Within PBE electron-phonon scattering with PBE bands corrected to HSE06, in an energy-diffusion equation, 32 µm of 3C-GaN, doped to 2e15 cm⁻³ is found to have an electron drift velocity at the breakdown field of 1.19 10⁷ cm/s.